DFT results

C4H7ClN2Na2O4S (space group Imma, #74), hole transport by HSE06 + spin-orbit coupling → thermopower at 900 K for a doping level of 1e+18 cm⁻³ 729 μV/K, thermopower at 900 K for a doping level of 1e+19 cm⁻³ 531 μV/K, thermopower at 900 K for a doping level of 1e+20 cm⁻³ 332 μV/K, thermopower at 900 K for a doping level of 1e+21 cm⁻³ 129 μV/K
ZrTeO5 (space group C2/c, #15), mobile electrons by HSE06 + spin-orbit coupling → thermopower at 900 K for a doping level of 1e+18 cm⁻³ -570 μV/K, thermopower at 900 K for a doping level of 1e+19 cm⁻³ -372 μV/K, thermopower at 900 K for a doping level of 1e+20 cm⁻³ -186 μV/K
TeS2 (space group C2), holes by r2SCAN + spin-orbit coupling → thermopower at 900 K for a doping level of 1e+18 cm⁻³ 683 μV/K, thermopower at 900 K for a doping level of 1e+19 cm⁻³ 490 μV/K, thermopower at 900 K for a doping level of 1e+20 cm⁻³ 295 μV/K, thermopower at 900 K for a doping level of 1e+21 cm⁻³ 124 μV/K
GeNb3S6 (space group P63/mcm), electrons by r2SCAN + spin-orbit coupling (remark: The undoped crystal's own electrons and holes change the coefficient by 10 μV/K or more up to 10²¹ per cm³ at 300 K, up to 10²¹ at 600 K and up to 10²¹ at 900 K, and the second set's often at heavier doping and lower temperature too. Those values, of which some even have their sign reversed, hang on the overlap, and on giving electrons and holes the same relaxation time. r2SCAN can close a real gap. HSE06 gives these bands no gap) → thermopower at 900 K for a doping level of 1e+18 cm⁻³ 38 μV/K, thermopower at 900 K for a doping level of 1e+19 cm⁻³ 38 μV/K, thermopower at 900 K for a doping level of 1e+20 cm⁻³ 38 μV/K, thermopower at 900 K for a doping level of 1e+21 cm⁻³ 44 μV/K
Ga3AlSb4 (space group P-43m), holes by r2SCAN + spin-orbit coupling (remark: The undoped crystal's own electrons and holes change the coefficient by 10 μV/K or more up to 10¹⁸ per cm³ at 600 K and up to 10¹⁹ at 900 K, and the second set's often at heavier doping and lower temperature too. Those values, of which some even have their sign reversed, hang on the gap, and on giving electrons and holes the same relaxation time. r2SCAN usually makes a gap too narrow. HSE06 gives these bands a gap of 0.83 eV) → thermopower at 900 K for a doping level of 1e+18 cm⁻³ -10 μV/K, thermopower at 900 K for a doping level of 1e+19 cm⁻³ 327 μV/K, thermopower at 900 K for a doping level of 1e+20 cm⁻³ 185 μV/K, thermopower at 900 K for a doping level of 1e+21 cm⁻³ 76 μV/K
BaGeN2 (space group Cmce), holes by r2SCAN + spin-orbit coupling → thermopower at 900 K for a doping level of 1e+18 cm⁻³ 778 μV/K, thermopower at 900 K for a doping level of 1e+19 cm⁻³ 580 μV/K, thermopower at 900 K for a doping level of 1e+20 cm⁻³ 384 μV/K, thermopower at 900 K for a doping level of 1e+21 cm⁻³ 206 μV/K
BiMg2O2(AsO4) (space group Cmcm, #63), hole transport by r2SCAN + spin-orbit coupling → thermopower at 900 K for a doping level of 1e+18 cm⁻³ 842 μV/K, thermopower at 900 K for a doping level of 1e+19 cm⁻³ 644 μV/K, thermopower at 900 K for a doping level of 1e+20 cm⁻³ 445 μV/K, thermopower at 900 K for a doping level of 1e+21 cm⁻³ 249 μV/K
Ca2Bi2O5 (space group P2_1/c, #14), mobile electrons by r2SCAN + spin-orbit coupling → thermopower at 900 K for a doping level of 1e+18 cm⁻³ -686 μV/K, thermopower at 900 K for a doping level of 1e+19 cm⁻³ -488 μV/K, thermopower at 900 K for a doping level of 1e+20 cm⁻³ -290 μV/K, thermopower at 900 K for a doping level of 1e+21 cm⁻³ -94 μV/K
Ba2ZnZrS5 (space group Cmc2_1, #36), mobile electrons by HSE06 + spin-orbit coupling → thermopower at 900 K for a doping level of 1e+18 cm⁻³ -613 μV/K, thermopower at 900 K for a doping level of 1e+19 cm⁻³ -415 μV/K, thermopower at 900 K for a doping level of 1e+20 cm⁻³ -219 μV/K, thermopower at 900 K for a doping level of 1e+21 cm⁻³ -53 μV/K
SrBiGaO4 (space group Cmcm, #63), mobile electrons by HSE06 + spin-orbit coupling → thermopower at 900 K for a doping level of 1e+18 cm⁻³ -596 μV/K, thermopower at 900 K for a doping level of 1e+19 cm⁻³ -398 μV/K, thermopower at 900 K for a doping level of 1e+20 cm⁻³ -211 μV/K, thermopower at 900 K for a doping level of 1e+21 cm⁻³ -82 μV/K
BaSrCaWO6 (space group P-1, #2), hole transport by HSE06 + spin-orbit coupling (remark: The holes are so heavy that they may hop rather than move in bands, which the calculation assumes) → thermopower at 900 K for a doping level of 1e+18 cm⁻³ 893 μV/K, thermopower at 900 K for a doping level of 1e+19 cm⁻³ 695 μV/K, thermopower at 900 K for a doping level of 1e+20 cm⁻³ 497 μV/K, thermopower at 900 K for a doping level of 1e+21 cm⁻³ 299 μV/K
Sr4SbPO (space group I4mm, #107), hole transport by r2SCAN + spin-orbit coupling → thermopower at 900 K for a doping level of 1e+18 cm⁻³ 640 μV/K, thermopower at 900 K for a doping level of 1e+19 cm⁻³ 443 μV/K, thermopower at 900 K for a doping level of 1e+20 cm⁻³ 253 μV/K, thermopower at 900 K for a doping level of 1e+21 cm⁻³ 105 μV/K
Ag2GeSe2S (space group Cmc2_1, #36), hole transport by r2SCAN + spin-orbit coupling (remark: The undoped crystal's own electrons and holes change the coefficient by 10 μV/K or more up to 10¹⁸ per cm³ at 600 K and up to 10¹⁹ at 900 K, and the second set's often at heavier doping and lower temperature too. Those values, of which some even have their sign reversed, hang on the gap, and on giving electrons and holes the same relaxation time. r2SCAN usually makes a gap too narrow. HSE06 gives these bands a gap of 1.05 eV) → thermopower at 900 K for a doping level of 1e+18 cm⁻³ -164 μV/K, thermopower at 900 K for a doping level of 1e+19 cm⁻³ 302 μV/K, thermopower at 900 K for a doping level of 1e+20 cm⁻³ 292 μV/K, thermopower at 900 K for a doping level of 1e+21 cm⁻³ 142 μV/K
AgSnVO5 (space group C2/c), electrons by HSE06 + spin-orbit coupling → thermopower at 900 K for a doping level of 1e+18 cm⁻³ -658 μV/K, thermopower at 900 K for a doping level of 1e+19 cm⁻³ -460 μV/K, thermopower at 900 K for a doping level of 1e+20 cm⁻³ -266 μV/K, thermopower at 900 K for a doping level of 1e+21 cm⁻³ -96 μV/K
In6WO12 (space group R-3, #148), hole transport by r2SCAN + spin-orbit coupling (remark: The holes are so heavy that they may hop rather than move in bands, which the calculation assumes) → thermopower at 900 K for a doping level of 1e+18 cm⁻³ 905 μV/K, thermopower at 900 K for a doping level of 1e+19 cm⁻³ 707 μV/K, thermopower at 900 K for a doping level of 1e+20 cm⁻³ 509 μV/K, thermopower at 900 K for a doping level of 1e+21 cm⁻³ 313 μV/K
Bi2O2Te (space group I4/mmm, #139), hole transport by HSE06 + spin-orbit coupling → thermopower at 900 K for a doping level of 1e+18 cm⁻³ -20 μV/K, thermopower at 900 K for a doping level of 1e+19 cm⁻³ -8 μV/K, thermopower at 900 K for a doping level of 1e+20 cm⁻³ 93 μV/K, thermopower at 900 K for a doping level of 1e+21 cm⁻³ 80 μV/K